First-principles data

crystal, case, method, remark, hopping distance for the barrier crossing [Å], maximum net host-atom displacement Δr_max for the jump [Å], "diffusion barrier of that individual hop from its less stable site, with coarser settings [eV]", energy barrier for that single jump from its lower-energy side at coarser settings [eV]
amorphous Ta2O5, "one H2 molecule, at one cell's bottleneck, in a ring of 6 Ta and 6 O atoms, centred 1.74 Å from the nearest atom of the undisturbed glass, closest contact H to O 2.11 Å", r2SCAN+rVV10, a learned potential made the glass; bonds of the glass change, 7.5, 0.2, 1.07, 1.38
"hydrogenated silicon nitride glass (SiN:H, H atomic fraction 20%) represented by Si44N62H26", "one He atom, at the bottleneck of one cell, in a ring of 8 Si and 8 N atoms, centered 1.79 Å from the nearest atom of the unperturbed glass, shortest contact He–H 1.99 Å", r2SCAN+rVV10, the glass is a bond-switching model, 2.4, 0.1, 0.08, 0.40
"SiO2 (amorphous, densified)", "one NO molecule, permeation bottleneck of one glass cell, within a ring comprising 8 silicon and 8 oxygen atoms, nearest atom of the undisturbed matrix 2.05 Å from the centre, shortest contact 2.46 Å, O to O", r2SCAN+rVV10, the glass is a bond-switching model; the search can miss sites where the gas takes an electron or reacts, 3.5, 0.5, 0.34, 1.74
a-SiOCN containing 11 at.% H (Si40O40N18C10H14 cell), "one Ar atom, at the bottleneck of one simulation cell, in a ring of 8 Si, 1 C, 2 N and 5 O atoms, centered 2.12 Å from the nearest atom of the unperturbed glass, shortest contact Ar–H 2.34 Å", r2SCAN+rVV10, the glass is a bond-switching model, 4.9, 0.1, 0.65, 0.67
a-TiO2, "one Ne atom, at the migration bottleneck of one glass model, inside a ring with 5 Ti and 5 O members, centred 1.34 Å from the nearest atom before gas insertion, tightest contact 2.27 Å from guest Ne to host O", r2SCAN+rVV10, "a learned potential made the glass; bonds of the glass change; the top is approximate, as no saddle converged", 4.0, 0.5, 0.74, 1.11
amorphous SiO2 with one OH group per six Si atoms (Si36O75H6 model), "one HF molecule, at the migration bottleneck of one glass model, inside a ring with 9 Si and 9 O members, centred 2.63 Å from the nearest atom before gas insertion, tightest contact 1.72 Å from guest H to host O", r2SCAN+rVV10, the glass is a bond-switching model; a lower path may be missing, 3.0, 0.2, 0.03, 0.06
Si36N22C28H54 model of a-SiCN:H at 39 at% H, "one Xe atom, at the bottleneck in one glass model, encircled by 12 Si, 5 C and 7 N atoms, centred 1.47 Å from the closest atom of the undistorted host, tightest contact 2.54 Å from guest Xe to host H", r2SCAN+rVV10, the glass is a bond-switching model, 7.5, 0.6, 2.93, 3.51
a-Si3N4, "one He atom, at the migration bottleneck of one glass model, inside a ring with 5 Si and 5 N members, centred 1.91 Å from the nearest atom before gas insertion, tightest contact 2.10 Å from guest He to host N", r2SCAN+rVV10, a learned potential made the glass, 3.6, 0.1, 0.56, 1.21
a-Si4O5N2, "one CH4 molecule, single-cell bottleneck in a ring containing 8 silicon, 3 nitrogen and 5 oxygen atoms, center-to-nearest-atom distance 1.9 Å in the pristine glass, closest approach 2.10 Å between H and O", r2SCAN+rVV10, a learned potential made the glass, 6.7, 0.1, 1.55, 1.72
a-C:H with 36 at.% H (modeled as C96H54), "one CH4 molecule, at the bottleneck in one periodic cell, closest contact 1.66 Å between H of the gas and H of the glass, opening centred 1.8 Å from the nearest atom of the undisturbed structure", r2SCAN+rVV10, the glass is a bond-switching model; a lower path may be missing, 4.5, 0.6, 1.33, 1.38
BPSG with an atomic ratio B:P:Si = 3:2:14 (modeled as Si28B6P4O75), "one CO molecule, at one cell's bottleneck, in a ring of 5 Si, 1 B, 1 P and 7 O atoms, centred 2.26 Å from the nearest atom of the undisturbed glass, closest contact C to B 2.58 Å", r2SCAN+rVV10, the glass is a bond-switching model, 7.1, 0.1, 0.89, 0.89
Si46N32C26H28 model of a-SiCN:H at 21 at% H, "one H2 molecule, bottleneck site of one cell, centred 1.87 Å from the nearest atom of the original gas-free glass, encircled by 11 Si, 5 C and 6 N ring atoms, nearest contact hydrogen to hydrogen at 1.88 Å", r2SCAN+rVV10, "the glass is a bond-switching model; for the intact gas, which may also react with the glass", 5.0, 0.0, 0.31, 0.32
amorphous Si42C10O64 cell representing H-free SiOC with 9 at.% C, "one NO molecule, passing through a ring of 6 Si, 1 C and 5 O at one cell's bottleneck, centered 1.6 Å from the nearest atom of the glass before gas insertion, closest approach O to O 2.27 Å", r2SCAN+rVV10, the glass is a bond-switching model; the search can miss sites where the gas takes an electron or reacts, 8.1, 0.0, 2.39, 2.44
fluorosilicate glass (SiOF) with 7% F (modelled as Si36F8O68), "one NH3 molecule, at one cell's bottleneck, in a ring of 10 Si and 10 O atoms, centred 1.72 Å from the nearest atom of the undisturbed glass, closest contact N to Si 2.00 Å", r2SCAN+rVV10, the glass is a bond-switching model, 3.9, 0.4, 0.53, 0.64
amorphous sp²-bonded BN, "one Xe atom, at one cell's bottleneck, in a ring of 7 B and 7 N atoms, centred 1.55 Å from the nearest atom of the undisturbed glass, closest contact Xe to B 2.44 Å", r2SCAN+rVV10, the glass is a bond-switching model; bonds of the glass change, 5.0, 0.9, 0.85, 6.14
phosphosilicate glass with one P to eight Si (modelled as Si32P4O74), "one He atom, at one cell's bottleneck, in a ring of 9 Si, 1 P and 10 O atoms, centred 2.21 Å from the nearest atom of the undisturbed glass, closest contact He to O 2.41 Å", r2SCAN+rVV10, the glass is a bond-switching model, 5.6, 0.0, 0.22, 0.22
a-Si2N2O, "one He atom, single-cell bottleneck in a ring containing 5 silicon, 3 nitrogen and 2 oxygen atoms, center-to-nearest-atom distance 1.58 Å in the pristine glass, closest approach 1.99 Å between He and O", r2SCAN+rVV10, a learned potential made the glass, 7.1, 0.1, 1.16, 1.55
carbon-doped oxide (SiCOH) with one CH3 for every three Si (amorphous Si30C10O55H30 model), "one HF molecule, diffusion bottleneck in a single cell, its center 2.55 Å from the closest atom of the guest-free glass, closest contact d(H–O) = 2.01 Å", r2SCAN+rVV10, the glass is a bond-switching model; a lower path may be missing, 1.1, 0.1, 0.05, 0.24
Si27C18O45H54 supercell representing low-k OSG (SiCOH) with 2 terminal methyls per 3 Si, "one Xe atom, diffusion bottleneck in a single cell, its center 1.74 Å from the closest atom of the guest-free glass, closest contact d(Xe–H) = 2.88 Å", r2SCAN+rVV10, "the glass is a bond-switching model; the top is approximate, as no saddle converged", 3.1, 1.9, 0.01, 0.39
organosilicate glass (SiCOH) with 25% of its bridges as Si-CH2-Si (Si32C16O48H32 model), "one Cl2 molecule, at the bottleneck in one glass model, encircled by 8 Si, 1 C and 7 O atoms, centred 1.45 Å from the closest atom of the undistorted host, tightest contact 2.40 Å from guest Cl to host H", r2SCAN+rVV10, "the glass is a bond-switching model; for the intact gas, which may also react with the glass", 2.7, 1.6, 0.16, 0.59
amorphous SiBCN with 8% H (modelled as Si28B24N54C8H10), "one NH3 molecule, at one cell's bottleneck, centred 1.47 Å from the nearest atom of the undisturbed glass, closest contact H to N 1.93 Å", r2SCAN+rVV10, "the glass is a bond-switching model; for the intact gas, which may also react with the glass; the gas only turns or shifts at the saddle; counted from a lower form of the glass; a lower path may be missing", 0.7, 1.0, 0.57, 1.23
amorphous ZrO2, "one Ar atom, at one cell's bottleneck, in a ring of 5 Zr and 5 O atoms, centred 0.95 Å from the nearest atom of the undisturbed glass, closest contact Ar to O 2.41 Å", r2SCAN+rVV10, a learned potential made the glass; bonds of the glass change; a lower path may be missing, 3.8, 1.1, 0.77, 0.92
amorphous organosilicate dielectric (SiCOH) containing one -CH3 group per silicon atom (simulated as Si22C22O33H66), "one CO2 molecule, diffusion bottleneck in a single cell, its center 1.25 Å from the closest atom of the guest-free glass, closest contact d(O–H) = 2.51 Å", r2SCAN+rVV10, "the glass is a bond-switching model; the gas only turns or shifts at the saddle; one of the path's saddles is unconfirmed, so the barrier may be too low", 0.3, 3.4, 0.26, 0.27